DFT results

| Compound | Symmetry | Case | Method | Remark | Result | experiment |
|---|---|---|---|---|---|---|
| 1T-palladium ditelluride | - | -1% biaxial strain in the (0001) plane | RPBE | - | density of states within about 0.4 eV of the Fermi level 0.475 states/eV per atom | - |
| trigonal SnGe₅Si₂ | P3m1 | - | rSCAN | - | density of states within about 0.4 eV of the Fermi level 0.066 states/eV per atom | - |
| TaNbS2Se2 | P3m1 | - | optB88-vdW | doubtful | density of states within about 0.4 eV of the Fermi level 0.669 states/eV per atom | - |
| trigonal Zr₂WMoS₈ | P3m1 | neutral S vacancy (site 4 of 8), 36 atoms/cell | GFN1-xTB (tight binding) | doubtful: it relaxed to a cell whose proportions differ from the given one's by over 8% | density of states within about 0.4 eV of the Fermi level 0.259 states/eV per atom | - |
| cubic VMn₂Al | Fm3̄m | - | PBEsol | doubtful | density of states within about 0.4 eV of the Fermi level 0.700 states/eV per atom; spin polarisation near the Fermi level -73.61 %; largest spin moment on one atom 1.304 μB | ordered moment = 1.5 μB (L21, for Mn, 298 K, neutron powder diffraction) |
| Janus PtSSe | P3m1 | Cl substituting for S, 25% Cl | rev-vdW-DF2 | - | density of states within about 0.4 eV of the Fermi level 0.326 states/eV per atom | - |
| hcp zinc metal | P6₃/mmc | - | PBEsol | - | density of states within about 0.4 eV of the Fermi level 0.186 states/eV per atom | - |
| trigonal Hf₂ZrSe₃Te₃ | P3m1 | Cl replacing Te (site 1 of 3), x_Cl = 16.7% | PBE+D3(BJ) | - | density of states within about 0.4 eV of the Fermi level 0.307 states/eV per atom | - |
| trigonal RhAsI | P3m1 | Se replacing As, 1-in-9 replacement | PBE+D3(BJ) | - | density of states within about 0.4 eV of the Fermi level 0.421 states/eV per atom | - |
| monoclinic ScZn₁₂ | C2/m | neutral Zn vacancy (14-fold site), 26 atoms/cell | rev-vdW-DF2 | - | density of states within about 0.4 eV of the Fermi level 0.299 states/eV per atom | - |
| B2 iron rhodium | Pm3̄m | - | MS2 | - | density of states within about 0.4 eV of the Fermi level 0.745 states/eV per atom; spin polarisation near the Fermi level -69.44 %; largest spin moment on one atom 3.234 μB | ordered moment = 3.2 μB (CsCl type, for Fe, antiferromagnetic phase, neutron diffraction) |
| TiNb3Al2C2 | P3m1 | - | r2SCAN | - | density of states within about 0.4 eV of the Fermi level 0.343 states/eV per atom | - |